DFT results

Al (space group Fm-3m), Hf on Al's site
functional: PBEsol
remark: this method missed its lab check
Ω<sub>rel</sub>: 5.7 Å³
biaxial strain coefficient of the formation energy, (111) plane, tensile strain positive: -33 meV/%
strain derivative of the defect formation energy under uniaxial tension along [100]: -9 meV/%

IGZO (space group P2/m, No. 10), Si-on-Ga substitution complexed with a Zn-site vacancy, with its cations ordered, in its lowest form at each charge
functional: r2SCAN
remark: not checked against measurements
charge-state -1 relaxation volume, Fermi level pinned to the valence band edge: -4.5 Å³
defect relaxation volume in charge state -1 at E<sub>F</sub> = E<sub>CBM</sub>: -7.6 Å³
slope of defect formation energy vs. (001) biaxial tensile strain, charge state -1, Fermi level at VBM: 26 meV/%
∂E<sub>form</sub>/∂ε for [100] uniaxial loading with free lateral relaxation, tensile strain positive, charge -1, Fermi energy at the VBM: -13 meV/%

zinc-blende SiGe, B-on-Si substitution complexed with a Si-site vacancy, an ordered alloy, in its lowest form at each charge
functional: DD-r2SCAN
remark: the spin is unsure; not checked against measurements
charge-state -1 relaxation volume, Fermi level pinned to the valence band edge: -24.4 Å³
defect relaxation volume in charge state -1 at E<sub>F</sub> = E<sub>CBM</sub>: -21.8 Å³
min. slope of formation energy vs. (001) biaxial tensile strain across orientational variants of the defect, q = -1, E<sub>F</sub> = VBM: 153 meV/%
largest (most positive) strain derivative of the formation energy among defect orientations, (001) biaxial tension, charge state -1, Fermi level at the valence band maximum: 181 meV/%
strain derivative of the defect formation energy for uniaxial stress along [110] (tensile strain positive), charge state -1, E<sub>F</sub> at the VBM, minimum over defect orientations: 73 meV/%
formation energy change per unit tensile strain under [110] uniaxial stress, highest value over orientations, q = -1, E<sub>F</sub> at the valence band maximum: 93 meV/%

body-centered cubic molybdenum, Re on a lattice site
functional: r2SCAN
remark: the same calculation in PBEsol missed its lab check
Ω<sub>rel</sub>: -0.9 Å³
biaxial strain coefficient of the formation energy, (110) plane, tensile strain positive: 18 meV/%
strain derivative of the defect formation energy under uniaxial tension along [100]: 8 meV/%

zinc-blende gallium(III) phosphide, N-on-P substitution complexed with a P-site vacancy, in its lowest form at each charge
functional: DD-r2SCAN
remark: not checked against measurements
charge-state -1 relaxation volume, Fermi level pinned to the valence band edge: -40.3 Å³
defect relaxation volume in charge state -1 at E<sub>F</sub> = E<sub>CBM</sub>: -37.4 Å³
min. slope of formation energy vs. (001) biaxial tensile strain across orientational variants of the defect, q = -1, E<sub>F</sub> = VBM: 150 meV/%
largest (most positive) strain derivative of the formation energy among defect orientations, (001) biaxial tension, charge state -1, Fermi level at the valence band maximum: 462 meV/%
strain derivative of the defect formation energy for uniaxial stress along [110] (tensile strain positive), charge state -1, E<sub>F</sub> at the VBM, minimum over defect orientations: 62 meV/%
formation energy change per unit tensile strain under [110] uniaxial stress, highest value over orientations, q = -1, E<sub>F</sub> at the valence band maximum: 227 meV/%

hafnia (space group Pca2<sub>1</sub>, No. 29), Ta interstitial, in the lowest form on its migration path
functional: r2SCAN
remark: depends on the cell's size; a rival form or path lies close; not checked against measurements
charge-state +2 relaxation volume, Fermi level pinned to the valence band edge: 18.5 Å³
defect relaxation volume in charge state +2 at E<sub>F</sub> = E<sub>CBM</sub>: 22.0 Å³

diamond cubic silicon (space group Fd-3m, No. 227), Te on a lattice site, in its lowest form at each charge
functional: HSE06
charge-state +1 relaxation volume, Fermi level pinned to the valence band edge: 12.3 Å³
defect relaxation volume in charge state +1 at E<sub>F</sub> = E<sub>CBM</sub>: 9.4 Å³
slope of defect formation energy vs. (001) biaxial tensile strain, charge state +1, Fermi level at VBM: -94 meV/%
∂E<sub>form</sub>/∂ε for [110] uniaxial loading with free lateral relaxation, tensile strain positive, charge +1, Fermi energy at the VBM: -44 meV/%

B2 ruthenium aluminide (space group Pm-3m, No. 221), Zn-on-Al substitution
functional: RPBE
remark: not checked against measurements
Ω<sub>rel</sub>: 0.5 Å³
biaxial strain coefficient of the formation energy, (001) plane, tensile strain positive: -7 meV/%
strain derivative of the defect formation energy under uniaxial tension along [100]: -2 meV/%

wurtzite ZnO (space group P63mc), Ru on Zn's site, in its lowest form at each charge
functional: DD-r2SCAN
remark: not checked against measurements
V<sub>rel</sub> (q = 0): 6.6 Å³
strain derivative of the formation energy in charge state 0 under tensile biaxial strain in the (001) plane: -82 meV/%
rate of change of the formation energy with uniaxial-stress tensile strain along [100], q = 0, lowest value over orientations: -39 meV/%
maximum ∂E<sub>form</sub>/∂ε over orientations, uniaxial tension along [100] with lateral relaxation, charge state 0: -14 meV/%

β-gallium(III) oxide (space group C2/m, No. 12), Ni-on-Ga substitution, in its lowest form at each charge
functional: DD-r2SCAN
remark: not checked against measurements
charge-state -1 relaxation volume, Fermi level pinned to the valence band edge: 2.7 Å³
defect relaxation volume in charge state -1 at E<sub>F</sub> = E<sub>CBM</sub>: -4.5 Å³

titanium disilicide (space group Fddd, No. 70), Si-site vacancy, with a the shortest axis and c the longest
functional: r2SCAN
relaxation volume V<sub>rel</sub> calculated with a supercell of 96 lattice sites: -0.2 Å³

hexagonal lanthana, C interstitial, in the lowest form on its migration path
functional: PBEsol
remark: a rival form or path lies close; not checked against measurements
charge-state -2 relaxation volume, Fermi level pinned to the valence band edge: 19.5 Å³
defect relaxation volume in charge state -2 at E<sub>F</sub> = E<sub>CBM</sub>: 18.9 Å³

rock-salt magnesia, Pb-on-Mg substitution, in its lowest form at each charge
functional: r2SCAN
remark: not checked against measurements
V<sub>rel</sub> (q = 0): 20.4 Å³
strain derivative of the formation energy in charge state 0 under tensile biaxial strain in the (001) plane: -294 meV/%
strain derivative of the defect formation energy under uniaxial tension along [110], charge state 0: -140 meV/%

3C-silicon carbide, C antisite on the Si site complexed with an O-on-C substitution, in its lowest form at each charge
functional: r2SCAN
remark: not checked against measurements
charge-state +2 relaxation volume, Fermi level pinned to the valence band edge: -8.5 Å³
defect relaxation volume in charge state +2 at E<sub>F</sub> = E<sub>CBM</sub>: -9.4 Å³
slope of defect formation energy vs. (001) biaxial tensile strain, charge state +2, Fermi level at VBM: 163 meV/%
strain derivative of the defect formation energy for uniaxial stress along [110] (tensile strain positive), charge state +2, E<sub>F</sub> at the VBM, minimum over defect orientations: 8 meV/%
formation energy change per unit tensile strain under [110] uniaxial stress, highest value over orientations, q = +2, E<sub>F</sub> at the valence band maximum: 165 meV/%

HZO (space group Pc, No. 7), Hf-site vacancy complexed with the H interstitial, an ordered alloy, in its lowest form at each charge
functional: r2SCAN
remark: not checked against measurements
charge-state -3 relaxation volume, Fermi level pinned to the valence band edge: 6.8 Å³
defect relaxation volume in charge state -3 at E<sub>F</sub> = E<sub>CBM</sub>: 0.5 Å³
slope of defect formation energy vs. (001) biaxial tensile strain, charge state -3, Fermi level at VBM: -58 meV/%
∂E<sub>form</sub>/∂ε for [100] uniaxial loading with free lateral relaxation, tensile strain positive, charge -3, Fermi energy at the VBM: 27 meV/%

diamond (carbon), Al on a lattice site complexed with O on a lattice site, in its lowest form at each charge
functional: HSE06
charge-state -1 relaxation volume, Fermi level pinned to the valence band edge: 11.2 Å³
defect relaxation volume in charge state -1 at E<sub>F</sub> = E<sub>CBM</sub>: 10.4 Å³
min. slope of formation energy vs. (001) biaxial tensile strain across orientational variants of the defect, q = -1, E<sub>F</sub> = VBM: -715 meV/%
largest (most positive) strain derivative of the formation energy among defect orientations, (001) biaxial tension, charge state -1, Fermi level at the valence band maximum: -307 meV/%
strain derivative of the defect formation energy for uniaxial stress along [110] (tensile strain positive), charge state -1, E<sub>F</sub> at the VBM, minimum over defect orientations: -461 meV/%
formation energy change per unit tensile strain under [110] uniaxial stress, highest value over orientations, q = -1, E<sub>F</sub> at the valence band maximum: -87 meV/%

zirconium trialuminide (space group I4/mmm, No. 139), Mg-on-Al substitution, the 4d Al site, D023 structure
functional: r2SCAN
relaxation volume V<sub>rel</sub> calculated with a supercell of 200 lattice sites: 5.8 Å³
distance from the point-defect atom to the closest aluminum atom: 2.86 Å
net atomic charge of the Mg defect atom from Bader analysis: 1.52 e

quartz-type germania, F-on-O substitution complexed with a Ge-site vacancy, in its lowest form at each charge
functional: HSE06
remark: not checked against measurements
charge-state -1 relaxation volume, Fermi level pinned to the valence band edge: -13.6 Å³
defect relaxation volume in charge state -1 at E<sub>F</sub> = E<sub>CBM</sub>: -22.6 Å³
slope of defect formation energy vs. (001) biaxial tensile strain, charge state -1, Fermi level at VBM: 92 meV/%
strain derivative of the defect formation energy for uniaxial stress along [100] (tensile strain positive), charge state -1, E<sub>F</sub> at the VBM, minimum over defect orientations: -24 meV/%
formation energy change per unit tensile strain under [100] uniaxial stress, highest value over orientations, q = -1, E<sub>F</sub> at the valence band maximum: 116 meV/%

alpha-Al2O3 (space group R-3c), F on O's site next to a vacancy of O, in its lowest form at each charge
functional: DD-r2SCAN
remark: not checked against measurements
charge-state -1 relaxation volume, Fermi level pinned to the valence band edge: 8.3 Å³
defect relaxation volume in charge state -1 at E<sub>F</sub> = E<sub>CBM</sub>: 0.3 Å³
slope of defect formation energy vs. (001) biaxial tensile strain, charge state -1, Fermi level at VBM: -169 meV/%
strain derivative of the defect formation energy for uniaxial stress along [100] (tensile strain positive), charge state -1, E<sub>F</sub> at the VBM, minimum over defect orientations: -122 meV/%
formation energy change per unit tensile strain under [100] uniaxial stress, highest value over orientations, q = -1, E<sub>F</sub> at the valence band maximum: 1 meV/%

anatase (titania), Fe-on-Ti substitution, in its lowest form at each charge
functional: DD-r2SCAN
remark: not checked against measurements
charge-state -1 relaxation volume, Fermi level pinned to the valence band edge: 1.6 Å³
defect relaxation volume in charge state -1 at E<sub>F</sub> = E<sub>CBM</sub>: 1.8 Å³

niobium metal (space group Im-3m, No. 229), O interstitial, in the lowest form on its migration path
functional: r2SCAN
remark: the same calculation in PBEsol missed its lab check
Ω<sub>rel</sub>: 7.7 Å³

bcc tantalum metal, Sb on a lattice site
functional: PBEsol
remark: this method missed its lab check
Ω<sub>rel</sub>: 2.8 Å³
biaxial strain coefficient of the formation energy, (110) plane, tensile strain positive: -35 meV/%
strain derivative of the defect formation energy under uniaxial tension along [100]: -10 meV/%

L12 scandium trialuminide, Li-on-Al substitution
functional: RPBE
remark: not checked against measurements
Ω<sub>rel</sub>: 1.8 Å³
biaxial strain coefficient of the defect formation energy ((001) plane, tensile positive), lowest value over all orientations: -19 meV/%
max. slope of formation energy vs. (001) in-plane biaxial tensile strain across orientational variants of the defect: -7 meV/%
lowest slope of formation energy vs. tensile strain among defect orientations, uniaxial stress along [100]: -12 meV/%
highest slope of formation energy vs. tensile strain among defect orientations, uniaxial stress along [100]: -3 meV/%

2H-aluminum nitride, Cr interstitial, in the lowest form on its migration path
functional: HSE06
remark: not checked against measurements
V<sub>rel</sub> (q = 0): 7.8 Å³

β-Si3N4 (space group P63/m), interstitial In, in the lowest form on its migration path
functional: HSE06
remark: not checked against measurements
charge-state +1 relaxation volume, Fermi level pinned to the valence band edge: 7.4 Å³
defect relaxation volume in charge state +1 at E<sub>F</sub> = E<sub>CBM</sub>: 9.6 Å³

α-Ti (space group P63/mmc), interstitial O, in the lowest form on its migration path
functional: RPBE
remark: the same calculation in PBEsol missed its lab check
Ω<sub>rel</sub>: 3.7 Å³

fcc iridium, S on a lattice site
functional: PBEsol
remark: this method missed its lab check
Ω<sub>rel</sub>: 1.7 Å³
biaxial strain coefficient of the formation energy, (111) plane, tensile strain positive: -62 meV/%
lowest slope of formation energy vs. tensile strain among defect orientations, uniaxial stress along [100]: -34 meV/%
highest slope of formation energy vs. tensile strain among defect orientations, uniaxial stress along [100]: -10 meV/%

ScAl (space group Pm-3m), Al on Sc's site
functional: r2SCAN
relaxation volume V<sub>rel</sub> calculated with a supercell of 108 lattice sites: -5.4 Å³
net atomic charge of antisite Al from Bader analysis: -0.21 e

NiSi (space group Pnma), S migration by the interstitial mechanism, at rest S takes a site of Ni and pushes that atom out, at the highest saddle for diffusion along [010], S next to 4 Ni and 3 Si, host Si displaced off the lattice sites
functional: r2SCAN
remark: rough, from a coarse k-mesh
Ω<sub>rel</sub>: 20.2 Å³

wurtzite gallium(III) nitride (space group P6<sub>3</sub>mc, No. 186), F-on-N substitution complexed with a F-on-N substitution, in its lowest form at each charge
functional: HSE06
remark: not checked against measurements
V<sub>rel</sub> (q = 0): 9.5 Å³
strain derivative of the formation energy in charge state 0 under tensile biaxial strain in the (001) plane: -217 meV/%
rate of change of the formation energy with uniaxial-stress tensile strain along [100], q = 0, lowest value over orientations: -131 meV/%
maximum ∂E<sub>form</sub>/∂ε over orientations, uniaxial tension along [100] with lateral relaxation, charge state 0: -11 meV/%

intermetallic Al₂Ti (space group Cmmm), off-center Cl on the Al site, Al(4j), setting with a < b
functional: r2SCAN
relaxation volume V<sub>rel</sub> calculated with a supercell of 216 lattice sites: 8.2 Å³
distance from the point-defect atom to the closest titanium atom: 2.37 Å
displacement of the Cl defect atom from its site center: 0.71 Å
net atomic charge of the Cl defect atom from Bader analysis: -1.03 e

bixbyite indium(III) oxide (space group Ia-3, No. 206), Pt interstitial, in the lowest form on its migration path
functional: HSE06
remark: depends on the cell's size; not checked against measurements
charge-state +2 relaxation volume, Fermi level pinned to the valence band edge: 15.6 Å³
defect relaxation volume in charge state +2 at E<sub>F</sub> = E<sub>CBM</sub>: 27.5 Å³